Simulation summary

a-SiO$_{2}$ with a surface OH coverage of 4.1 per nm², reaction O-H* + HfCp2Me2 → O-Hf(C5H5)2Me* + CH4 (HfCp2Me2 = bis(cyclopentadienyl)dimethylhafnium) at a full inhibitor layer of bis(dimethylamino)dimethylsilane (bound by SiMe2(NMe2)2 + H* → SiC4H12N* + C2H7N; 2.1 per nm²), less one molecule per cell,, 1.45 nm² cell, gas at 10 Pa by transition-state theory on ωB97M-V//r2SCAN+rVV10 (remark: not checked against measurements; one patch of a glass that a learned potential made; the reference layer relaxed to a lower form; the slab has a lower form; with estimated vibrations) => log10 of the net rate per site in s⁻¹ at 150 °C, ignoring competing reactions -0.9, log10 of the net rate per site in s⁻¹ at 250 °C, ignoring competing reactions -1.0, log10 of the net rate per site in s⁻¹ at 350 °C, ignoring competing reactions -1.1
bare Ru(0001), reaction [C6H6N]* + Ru(PhEt)(Et-chd) → [C6H6N]Ru(PhEt)* + Et-chd (Ru(PhEt)(Et-chd) = (1-ethyl-1,4-cyclohexadiene)(ethylbenzene)ruthenium) at a full inhibitor layer of aniline (bound by aniline → C6H6N* + ½ H2; 1.9 per nm²), 1.57 nm² cell, gas at 10 Pa by transition-state theory on rev-vdW-DF2//r2SCAN+rVV10 (remark: not checked against measurements; a spectator ligand has slipped on or left its metal; from a constrained structure, not a true saddle; the true top may be higher; with estimated vibrations) => log10 of the net rate per site in s⁻¹ at 150 °C, ignoring competing reactions -8.7, log10 of the net rate per site in s⁻¹ at 250 °C, ignoring competing reactions -7.1, log10 of the net rate per site in s⁻¹ at 350 °C, ignoring competing reactions -6.0
aminated monoclinic HfO2(001), with 3.8 bridging NH2 and 3.8 bridging OH per nm², reaction aniline → NHPh* + H* (by N-H scission), 1.06 nm² cell, gas at 10 Pa by transition-state theory on r2SCAN+rVV10 (remark: this method missed its lab check on sticking probabilities; the product can fall back, so it assumes a further step that takes 1 s; the slab has a lower form; with estimated vibrations) => log10 of the net rate per site in s⁻¹ at 150 °C, ignoring competing reactions -8.1, log10 of the net rate per site in s⁻¹ at 250 °C, ignoring competing reactions -9.2, log10 of the net rate per site in s⁻¹ at 350 °C, ignoring competing reactions -10.0, log10 of the net rate per site in s⁻¹ at 450 °C, ignoring competing reactions -10.5
a-Si$_{3}$N$_{4}$ slab terminated by NH$_{2}$ (4.3 nm⁻²) and NH (4.3 nm⁻²), reaction N-H* + Ru(EtCp)2 → N-Ru(EtCp)* + EtCpH (Ru(EtCp)2 = bis(ethylcyclopentadienyl)ruthenium) at a full inhibitor layer of hexafluoroacetylacetone (enol) (bound by Hhfac + NH2* → C5HO2F6* + NH3; 1.7 per nm²), 1.16 nm² cell, gas at 10 Pa by transition-state theory on rev-vdW-DF2//r2SCAN+rVV10 (remark: not checked against measurements; its edge-sharing tetrahedra may be unusually reactive; one patch of a glass that a learned potential made; the slab has a lower form; with estimated vibrations) => log10 of the net rate per site in s⁻¹ at 150 °C, ignoring competing reactions -35.9, log10 of the net rate per site in s⁻¹ at 250 °C, ignoring competing reactions -28.3, log10 of the net rate per site in s⁻¹ at 350 °C, ignoring competing reactions -23.2
a-Al$_{2}$O$_{3}$ with a surface OH coverage of 7.2 per nm², reaction Mo(MeCp)(CO)2(NO) → Mo(MeCp)(CO)(NO)* + CO (Mo(MeCp)(CO)2(NO) = dicarbonyl(methylcyclopentadienyl)(nitrosyl)molybdenum) at a full inhibitor layer of acetylacetone (enol) (bound by Hacac + OH* → C5H7O2* + H2O; 3.6 per nm²), less one molecule per cell,, 1.11 nm² cell, gas at 10 Pa by transition-state theory on HSE06-D3(BJ)//r2SCAN+rVV10 (remark: not checked against measurements; one patch of a glass that a learned potential made; the slab has a lower form; with estimated vibrations) => log10 of the net rate per site in s⁻¹ at 150 °C, ignoring competing reactions -22.5, log10 of the net rate per site in s⁻¹ at 250 °C, ignoring competing reactions -18.7, log10 of the net rate per site in s⁻¹ at 350 °C, ignoring competing reactions -16.1